Computed values

Task: estimate the DFT-PBEsol result for hafnium tungsten nitride (Hf5WN6) (P4/mmm, No. 123).
Answer: ΔEf -1.65 eV per atom

Q: What does DFT-r2SCAN give for C3Si (P3m1)?
A: The ΔEf is 0.41 eV per atom.

Q: What does TPSS give for nickel zinc germanide (NiZnGe2) (P-3m1, No. 164) (remark: doubtful: it includes the strain energy of another functional's geometry)?
A: The ΔEf is -0.11 eV per atom.

Task: estimate the DFT-PBEsol result for CuAu-ordered In0.5Ga0.5Sb.
Answer: ΔEf -0.08 eV per atom

Task: estimate the r2SCAN+D3(BJ) result for CuBiSeCl2 (Cmcm, No. 63).
Answer: ΔEf -0.72 eV per atom

Q: What does PET-OMat-S (machine-learned potential) give for ZrVMnOs (F-43m)?
A: The ΔEf is -0.24 eV per atom.

Q: What does SevenNet-l3i5 (machine-learned potential) give for InSbTe3 (Immm, No. 71)?
A: The ΔEf is -0.15 eV per atom.

Task: estimate the PET-OMAD-S (machine-learned potential) result for NbSiC2 (Pm, No. 6).
Answer: ΔEf 0.10 eV per atom

Q: What does DFT (LDA) give for TaSbO5 (I4mm, No. 107) (remark: doubtful: it includes the strain energy of another functional's geometry)?
A: The ΔEf is -2.17 eV per atom.

Task: estimate the PET-MAD-S 1.6 (machine-learned potential) result for Cu3Au-type Nb3Si.
Answer: ΔEf -0.29 eV per atom

Task: estimate the DFT-PBE result for ZrCr6GaSn5 intermetallic (P-6m2, No. 187).
Answer: ΔEf 0.06 eV per atom

Task: estimate the PET-OMat-S (machine-learned potential) result for ordered AlP0.25As0.75 (Pmm2, No. 25).
Answer: ΔEf -0.51 eV per atom

Task: estimate the PET-OMat-S (machine-learned potential) result for platinum cobalt nickel silicide (Pt2CoNiSi4) (Pm, No. 6).
Answer: ΔEf -0.58 eV per atom

Task: estimate the DFT-PBE result for titanium platinum silicide (TiPtSi2) (Pmma, No. 51).
Answer: ΔEf -0.59 eV per atom

Task: estimate the DFT (LDA) result for Zn2SSe (R3m).
Answer: ΔEf -0.71 eV per atom

Task: estimate the DFT (LDA) result for ordered BaGeS1.5Se1.5 (C2/m, No. 12) (remark: doubtful: it includes the strain energy of another functional's geometry).
Answer: ΔEf -0.93 eV per atom

Q: What does DFT-PBEsol give for ZrSi2 (zirconium disilicide) (I4/mmm, No. 139) (remark: doubtful: it includes the strain energy of another functional's geometry)?
A: The ΔEf is -0.49 eV per atom.
Experiment gives ZrSi2 (Cmcm) a formation enthalpy of -162 kJ/mol.

Q: What does DFT-r2SCAN give for titanium molybdenum silicide (TiMoSi2) (Pmm2, No. 25)?
A: The ΔEf is -0.36 eV per atom.

Task: estimate the SevenNet-l3i5 (machine-learned potential) result for Ru2AsSi (Fm-3m, No. 225).
Answer: ΔEf -0.22 eV per atom

Task: estimate the LAK result for platinum palladium nickel silicide (PtPd2NiSi4) (Pm, No. 6) (remark: doubtful: it includes the strain energy of another functional's geometry).
Answer: ΔEf -0.36 eV per atom

Task: estimate the r2SCAN+rVV10 result for Sn2CS2 (I4/mmm).
Answer: ΔEf 0.46 eV per atom

Task: estimate the RPBE result for silver aluminum indium oxide (Ag6Al5InO12) (P-31m, No. 162) (remark: doubtful: it includes the strain energy of another functional's geometry).
Answer: ΔEf -1.58 eV per atom

Q: What does optB86b-vdW give for Ir2P (diiridium phosphide) (Fm-3m, No. 225)?
A: The ΔEf is -0.35 eV per atom.

Q: What does PET-OMat-S (machine-learned potential) give for palladium ruthenium silicide (PdRuSi2) (P21/m, No. 11)?
A: The ΔEf is -0.58 eV per atom.